At the rev-vdW-DF2 level, the band of the O-H stretch of weakly hydrogen-bonded OH bonded to Si (the higher in wavenumber of 2 such; one mode per cell) at the reacting site before the step O-HfBr3* + H → O-HfBr2* + HBr (earlier: HfBr4 binds at O-H and loses Br as HBr) on low-cristobalite SiO₂(101) (single-silanol coverage: 4.9 nm⁻²) (computational cell 1.6 nm² in area) (remark: such values missed their lab check in r2SCAN+rVV10) shows a band position (harmonic approximation) of 3619 cm^-1.

According to HSE06 + one-dimensional multiphonon theory, a Sc_Al center in corundum (Al₂O₃) (total magnetic moment 0 μB for q = 0 and 1 μB for q = -1) (remark: such values missed their lab check badly, and real capture can be far faster) has an electron capture cross-section σ_n at 300 K via direct multiphonon emission, defect charge q = 0 before capture of 1.4e-15 cm², an electron capture cross-section σ_n at 150 K via direct multiphonon emission, defect charge q = 0 before capture of 1.7e-15 cm², an electron capture cross-section σ_n at 450 K via direct multiphonon emission, defect charge q = 0 before capture of 1.5e-15 cm², an electron trapping coefficient at 300 K via direct multiphonon emission, trap charge state 0 prior to capture of 2.6e-08 cm³/s and an activation energy of the electron capture cross-section near 300 K, charge state 0 of 0.00 eV.

At the r2SCAN with HSE06 band edges level, Pd on Al's site in YAG (Y3Al5O12) (Ia-3d) (on the 16a site with 6 O neighbours at a mean 1.92 Å, in the growth that favours it most, with chemical potentials relative to the elements of -0.11 eV for Pd and -6.85 eV for Al) (remark: the defect may not keep this charge in a larger cell; not checked against measurements) shows an E_f(q = +2, E_F = E_VBM) of -1.18 eV.

According to r2SCAN+rVV10, the reaction F* + H* → HF(g) (recombinative desorption) at the two atoms of one dimer (C-F and C-H) on diamond(001) (2×1), H-covered apart from the site (slab model with a 1.01 nm² lateral cell) (remark: this method missed its lab check on barriers) has an energy barrier of 3.43 eV and a reverse activation energy from the adsorbed products of 0.73 eV.

At the HSE06 (relaxed in HSE06) level, F on O's site in amorphous In-Ga oxide (In:Ga = 1:2) (at an O site originally bonded to Ga at 1.84 Å, In at 2.11 Å, In at 2.19 Å) (remark: a learned potential made the glass; not checked against measurements; one site in one model) shows a Fermi level, counted upwards from the conduction band minimum, at which the ion takes two electrons and parts into a neutral O vacancy and a distant ion (charge +1) of 0.26 eV.

According to r2SCAN-D4//ωB97X-D3(BJ), the gas-phase dissociative ionization e⁻ + CoCp(CO)(py) → Co(CO)(py)⁺ + Cp + 2 e⁻ (py: pyridine) (remark: not checked against measurements; the double hybrid and the other functionals disagree; a ground state's spin is unsure) has a thermochemical threshold at 0 K of 8.57 eV.

At the DFT-HSE06 level, Ca_Ga–Fe_Ga in wurtzite GaN (P6₃mc) (lowest-energy configuration for each charge state) (remark: not checked against measurements) shows a relaxation volume in charge state +1 with the Fermi level at the valence band maximum of 11.4 Å3, a V_rel (q = +1, E_F = CBM) of 17.5 Å3, a biaxial strain coefficient of the formation energy ((001) plane, tensile strain positive) in charge state +1, Fermi energy at the valence-band maximum of -297 meV/%, a minimum ∂E_form/∂ε over orientations, uniaxial tension along [100] with lateral relaxation, charge state +1, Fermi level at E_v of -108 meV/% and an upper limit over orientations of the formation energy vs. tensile strain slope, uniaxial stress along [100], charge +1, Fermi energy at the valence band edge of -97 meV/%.

At the RPBE level, a single Fe adatom at an A step (with a square microfacet) of Hf(0001) (remark: functionals disagree on its spin; the slab's magnetism may be an artefact) shows an energy change on moving from the terrace to the foot of the step of -0.848 eV.

According to DFT-HSE06, Ba_Hf–Ta_Hf in monoclinic HfO₂ (P2₁/c) (total magnetic moment 0 μB for q = -1 and 1 μB for q = -2) has a configuration coordinate displacement ΔQ for the -1/-2 transition of 2.39 amu^½ Å and a maximum atomic displacement between charge states -1 and -2 of 0.25 Å.

At the r2SCAN+rVV10 level, the etch step *AsH + HF(g) → F (on 1 In) + *AsH-H (HF splitting its H-F bond; once the site has reacted with 1 HF) on bare In0.5Ga0.5As(110) (1.46 nm² cell) (remark: the alloy is an ordered stand-in; the saddle covers only a later part of the step) shows a As-H distance at the transition state (a bond that the reaction forms) of 1.64 Å, a scissile F–H bond length in the transition structure of 1.37 Å and a lower limit on the imaginary-mode frequency ν_i at the saddle point of 258 cm^-1.

According to DFT-HSE06, Pt on Al's site in wurtzite AlN (P63mc) (charge 0, spin 3/2, about C3v symmetry, nucleus: N with 4 Al at 1.89 to 1.91 Å, 3.11 Å from the atom with the most spin) has a principal component of A(¹⁴N) with the smallest absolute value of 1.51 MHz, an intermediate-magnitude principal value of the ¹⁴N hyperfine tensor of 1.51 MHz, an A(¹⁴N) principal value (largest in magnitude) of 2.99 MHz and a core spin-polarisation contribution to the ¹⁴N Fermi contact term of -0.42 MHz.

According to DFT-PBEsol, antimony at the (101̄2)[12̄10] symmetric tilt grain boundary in hcp ruthenium (1 solute atom per 0.69 nm²) (remark: only its sign in r2SCAN was checked against measurements) has a Rice-Wang change in work of separation per solute atom, solute at its most stable site on either fracture surface (negative if embrittling) of -3.12 eV.